Formula; System; Theory; Remark; Result
amorphous In-Ga-Zn oxide (In:Ga:Zn = 1:1:2); "H atom (neighbours Zn at 1.67 Å (which has 3 O), In at 1.81 Å (4 O); nearest O at 2.27 and 2.60 Å) at an O vacancy holding two H (charge +1; as two H on metals; the missing O was bonded to 1 In and 3 Zn; nearest metals Zn at 1.8 Å, Zn at 2.1 Å, In at 2.1 Å, Zn at 2.6 Å and Zn at 3.5 Å)"; r²SCAN; "a learned potential made the glass; this form is never the stable one in HSE06"; spin-up minus spin-down s-electron count in the atomic PAW sphere 0.080 electrons
amorphous SiO2 with 4.1×10¹⁴ OH/cm²; reaction Mo(MeCp)(CO)2(NO) → Mo(MeCp)(CO)(NO)* + CO (Mo(MeCp)(CO)2(NO) = dicarbonyl(methylcyclopentadienyl)(nitrosyl)molybdenum), 1.45 nm² supercell, gas pressure 10 Pa; transition-state theory on rev-vdW-DF2//r2SCAN+rVV10; "this method missed its lab check on sticking probabilities; a lower path may exist; one patch of a glass that a learned potential made; the slab has a lower form; with estimated vibrations"; log10 of the surface reaction rate constant relative to the adsorbed state, k in s⁻¹, T = 250 °C -4.9
aqueous cleavage of the Si-O bond of Si(OH)F2-OH by OH⁻; 3 additional explicit waters, etchant concentration 1 mol/L, associative mechanism, alternative to the lowest-energy path located; LC-ωPBE-D3(BJ)/SMD//B3LYP-D4; this method missed its lab check; Gibbs free energy barrier at 25 °C (largest rise from the reactants or any preceding minimum) 74.5 kJ/mol
InGaZnO4 (amorphous, low density, 5.53 g/cm³); "O atom (bonded to 2 In and 1 Ga; 3.40 Å from the defect) at an O vacancy (charge +2; the missing O was bonded to 2 In and 1 Ga; nearest metals In at 2.2 Å, Ga at 2.3 Å, In at 2.4 Å, In at 3.3 Å and Ga at 3.6 Å)"; r²SCAN; "not checked against measurements; a learned potential made the glass; without the cell's charged background, about 0.2 eV higher per unit of positive charge; with the core hole its sign may differ"; "initial-state contribution to the O 1s binding energy shift from the average over O atoms in the defect-free film 0.10 eV; initial-state ΔBE(O 1s) vs. the same atom without the defect -0.01 eV"